DFT results

With DFT (r2SCAN), we obtain for a neutral missing Si atom (next to 3 Al and 6 Y) in YAlSi [P31m] (27-atom supercell, elemental reference states) a ΔEf of 2.17 eV.
With rVV10, we obtain for a neutral I vacancy in LaF2I [R-3m] (32-atom cell, from the pure elements) a ΔEf of 3.78 eV.
Calculations on a neutral H interstitial in barium indium oxide [Pmm2] (36-atom supercell, elemental reference states) with r2SCAN+rVV10 (remark: doubtful: it includes the strain energy of another functional's geometry) yield a ΔEf of -0.31 eV.
Calculations on a neutral Au vacancy (site 2 of 2) in Sr2Au3Bi [Fmmm] (36-atom cell, from the pure elements) with PET-OMAD-S (machine-learned potential) yield a ΔEf of 0.88 eV.
With DFT (r2SCAN), we obtain for a neutral Sr vacancy in Sr2Au4AgSn3 [P-4m2] (30-atom cell, from the pure elements) a ΔEf of 3.43 eV.
Calculations on a neutral missing O atom in HgMnO₃ [R3̄] (40-atom supercell, elemental reference states) with DFT (r2SCAN) yield a ΔEf of 2.13 eV.
With PET-MAD-S 1.6 (machine-learned potential), we obtain for a neutral Zn antisite on the Au site in Nb₄AuZnC₂ [P6̄m2] (32-atom supercell, elemental reference states) a ΔEf of 0.12 eV.
With MACE-MPA-0 (machine-learned potential), we obtain for a neutral native Si interstitial in ordered Sr₄.₅Ca₀.₅Si₃ [C2/m] (32-atom supercell, elemental reference states) a ΔEf of 0.52 eV.
Calculations on a neutral missing Nb atom in TiNbO₄ [Pmma] (24-atom supercell, elemental reference states) with hybrid DFT (HSE06) (remark: doubtful: it includes the strain energy of another functional's geometry) yield a ΔEf of 4.81 eV.
With hybrid DFT (HSE06), we obtain for a neutral Ge antisite on the Sn site in AgSn₂GeAs₄ [I4̄2m] (32-atom supercell, elemental reference states) (remark: doubtful: it includes the strain energy of another functional's geometry) a ΔEf of 0.18 eV.
Calculations on a neutral Ti antisite on the In site in HfTiInN [P3̄m1] (32-atom supercell, elemental reference states) with DFT (PBEsol) yield a ΔEf of 0.96 eV.
With DFT (PBEsol), we obtain for a neutral As vacancy in Fr3As [P63/mmc] (24-atom cell, As-rich) a ΔEf of 1.52 eV.
With MACE-MPA-0+D3(BJ) (machine-learned potential), we obtain for a neutral Br antisite on the P site in Zn₂PBr [I4̄2d] (32-atom supercell, elemental reference states) a ΔEf of 0.17 eV.
With hybrid DFT (HSE06), we obtain for a neutral missing Ba atom in ordered Ba₀.₅Sr₀.₅Al₂ [F4̄3m] (24-atom supercell, elemental reference states) (remark: doubtful: it includes the strain energy of another functional's geometry) a ΔEf of 2.03 eV.
With DFT-LDA, we obtain for a neutral missing Cd atom (site 4 of 5) in Cd₅HgS₄Se₂ [P3m1] (36-atom supercell, elemental reference states) (remark: doubtful: it includes the strain energy of another functional's geometry) a ΔEf of 4.07 eV.
Calculations on a neutral missing Te atom (next to 4 Cd) in ordered Cd₀.₈Zn₀.₂Te [I4̄] (30-atom supercell, elemental reference states) with hybrid DFT (HSE06) (remark: doubtful: it includes the strain energy of another functional's geometry) yield a ΔEf of 2.66 eV.
Calculations on a neutral missing Se atom (site 3 of 3) in Y₆ZnSe₅ [C2/m] (36-atom supercell, elemental reference states) with BEEF-vdW (remark: doubtful: it includes the strain energy of another functional's geometry) yield a ΔEf of 4.14 eV.
With DFT (PBEsol), we obtain for a neutral missing Si atom in calcium fluosilicate [R3̄] (32-atom supercell, elemental reference states) a ΔEf of 20.69 eV.
With DFT (r2SCAN), we obtain for a neutral missing Cl atom (site 2 of 2) in ordered K₀.₅Na₀.₅SnCl₃ [R3] (40-atom supercell, elemental reference states) (remark: doubtful: it includes the strain energy of another functional's geometry) a ΔEf of 3.23 eV.
With DFT (PBEsol), we obtain for a neutral missing Pt atom in RhPt₂ [I4/mmm] (27-atom supercell, Pt-rich conditions) a ΔEf of 1.27 eV.
With DFT-LDA, we obtain for a neutral missing Cu atom (next to 4 Al and 8 Pt) in Pt₃Cu₂Al₃ [P4mm] (32-atom supercell, elemental reference states) (remark: doubtful: it includes the strain energy of another functional's geometry) a ΔEf of 0.81 eV.
With LAK, we obtain for a neutral N vacancy (site 6 of 6) in Ga2AlN3 [Pm] (24-atom cell, from the pure elements) (remark: doubtful: it includes the strain energy of another functional's geometry) a ΔEf of 4.04 eV.
Calculations on a neutral Hg antisite on the Cd site in ordered Cd₀.₅Hg₀.₅Se₀.₅Te₀.₅ [R3m] (28-atom supercell, elemental reference states) with DFT (PBEsol) yield a ΔEf of 0.54 eV.
Calculations on a neutral missing Eu atom in EuHg [Pm3̄m] (32-atom supercell, Hg-rich conditions) with DFT (PBEsol) yield a ΔEf of 0.88 eV.